Simulation summary

Task: estimate the r2SCAN+rVV10 result for orthorhombic As1 Cs2 Ge1 Sb1 [#55].
Answer: ΔEf -0.51 eV/atom

Q: What does r2SCAN+rVV10, from the optical spectrum give for orthorhombic Lu2 Ni2 Pb1 [#65] (wavelength: 633, thickness: 10)?
A: The free-carrier plasma energy is 4.98 eV.

Task: estimate the r2SCAN meta-GGA result for ScFeCoSn [F-43m].
Answer: maximum magnetic moment on an individual atom 2.32 μ_B, net magnetization 0.00 T, absolute spin polarisation at the Fermi level 0.0 % and FM stabilisation energy against the most favourable competing order -50 meV per magnetic atom

Task: estimate the r2SCAN+rVV10 result for monoclinic N1 Na2 O2 V1 [#15].
Answer: ΔEf -1.89 eV/atom

Q: What does r2SCAN meta-GGA give for pyrite-type platinum diantimonide [#205]?
A: The LSPR quality factor −ε′/ε″ (λ = 633 nm) is 0.00, the reflectance R at λ = 633 nm is 56 % and the T_vis (daylight, 10 nm thick film) is 11 %.

Task: estimate the r2SCAN+rVV10 result for rhombohedral ordered MnSe₀.₈S₀.₂ [#166].
Answer: conduction-band effective mass 1.56 m0

Q: What does r2SCAN meta-GGA give for triclinic Pb6 S7 Tl1 [#2]?
A: The magnetic moment per atom is 0.00 μB/atom.

Task: estimate the r2SCAN+rVV10 result for orthorhombic TlInSe₂ (thallium indium selenide) [#59].
Answer: ρ_calc 7.41 g/cm³ and cohesive energy per atom 3.24 eV/atom
When TlInSe2 (tetragonal, I4/mcm) is measured, the density is 7.18 g/cm³ (single crystal, 293 K).